- orthorhombic nickel monosilicide (NiSi) in Pnma, No. 62, free-standing wire, 1.26 nm across and running along [001],, Ni29Si29 per period, 58 atoms in total: r2SCAN (remark: partly reconstructed from the ideal cut) average change in bond distances from the unrelaxed bulk cut to the optimized geometry -0.3 %, largest center-to-center distance between atoms across the nanowire 11.8 Å
- reaction cyclo[C(CH3)N(CH3)SiN(CH3)]* → SiN(C(CH3)(NCH3))(CH3)* on Ir(111): harmonic transition-state theory on rev-vdW-DF2 (remark: this method missed its lab check on barriers) log10(kf/s⁻¹) at 200 °C 6.8, log10(kf/s⁻¹) at 300 °C 7.9, log10(kf/s⁻¹) at 400 °C 8.6, decadic logarithm of the backward rate coefficient in s⁻¹ at 300 °C 6.4
- W_3 cluster on the clean m-HfO2(-111) surface, most stable cluster geometry obtained, surface reaction not included: r²SCAN+rVV10 (remark: this method missed its lab check; rests on an intact structure that is metastable against reacting with the surface; the flat form isn't level) cluster binding energy per atom vs. separated adatoms on the surface (positive = bound) 2.34 eV, single-atom removal energy, referenced to an isolated adatom on the surface 3.89 eV, energy per atom relative to the bulk metal 3.74 eV, cluster binding energy per atom with respect to atoms in vacuum (> 0 if bound) 4.62 eV
- H-transfer step from adsorbed CH3CH2OH to the Mo(110) surface, CH3CH2OH* → CH3CHOH* + H*: harmonic transition-state theory on RPBE//rev-vdW-DF2 log10(kf/s⁻¹) at 200 °C 5.8, log10(kf/s⁻¹) at 300 °C 7.0, log10(kf/s⁻¹) at 400 °C 7.8, log10 of the reverse rate coefficient in s⁻¹ per surface site at 300 °C, for unit coverages of the reacting species 4.3, log10 of the reactive sticking coefficient at 300 °C -8.9
- InCp adsorbed on hydroxylated wurtzite ZnO(10-10), with 3.0 terminal OH, 3.0 bridging OH and 3.0 H2O per nm², coverage 0.75 per nm², intact: rev-vdW-DF2//r²SCAN+rVV10 (remark: not checked against measurements) ΔE_ads (negative means binding) -0.43 eV
- Ru(0001) with 1 ML of H in fcc sites, C atom (in CHF; bonded to H and F, and to 2 Ru of the surface) of reacted CF (turned into CHF (with H from the slab, on Ru)), at a coverage of 0.99/nm²: RPBE ΔSCF on r²SCAN+rVV10 geometries (remark: its lab check passed, but had no case like this; other products may be lower) Fermi-referenced C 1s XPS binding energy calibrated to a single measured peak 284.77 eV
- amorphous oxide of Ga and Zn in the atomic ratio 1:2, Zn atom (bonded to 4 O; 2.97 Å from the defect) at an O vacancy (charge +2; the missing O was bonded to 4 Zn; nearest metals Zn at 2.2 Å, Zn at 2.6 Å, Zn at 3.0 Å, Ga at 3.1 Å and Zn at 3.2 Å): r2SCAN (remark: such values missed their lab check; a learned potential made the glass) ⁶⁷Zn C_Q 38.1 MHz, electric-field-gradient (EFG) asymmetry η 0.24
- gas-phase reaction Ti(CH2tBu)Cl3 → TiCl3 + CH2tBu: ωB97M-V//PBE0-D3(BJ) (remark: unsure, as CCSD(T) disagrees) BDE_298 197.0 kJ mol⁻¹, reaction free energy at 298 K and 1 bar 141 kJ mol⁻¹, reaction free energy at 500 K and 1 bar 101 kJ mol⁻¹, reaction free energy at 700 K and 1 bar 62 kJ mol⁻¹
- wurtzite gallium nitride, Ge(Ga), charge state +1, free-carrier scattering neglected, directionally averaged: r²SCAN + T-matrix and Boltzmann transport (remark: this method missed its lab check on dopants that give free carriers; the defect's scattering is probably a little low) concentration of defects at which the phonon thermal conductivity at 300 K falls by 10% 8e+19 cm^-3
- orthorhombic titanium disilicide (TiSi2) in Fddd, No. 70, In(Si), a < b < c: r2SCAN relaxation volume in a 192-site supercell 11.4 Å³, shortest defect–Si distance 2.65 Å, Bader charge on the In point-defect atom -0.11 e
- Be + W system (two neutral atoms in free space), head-on impact, CM-frame energies, lowest electronic state obtained: scalar-relativistic LDA (remark: not checked against measurements) distance of closest approach r0 at E = 300 eV 0.577 Å, distance of closest approach r0 at E = 1000 eV 0.3858 Å, distance of closest approach r0 at E = 3000 eV 0.247 Å
- an O vacancy with added NH near the interface of amorphous HfO2 on amorphous In2O3, 1.3 Å into the amorphous In2O3 from interface 1: HISS (remark: one site in one model; the glass itself may hold the carrier; the passivant doesn't stay bonded at the defect; includes a wider rearrangement of the stack; the same calculation in HSE06 missed its lab check) thermodynamic transition level ε(+4/0) relative to the valence band maximum of amorphous In2O3 2.39 eV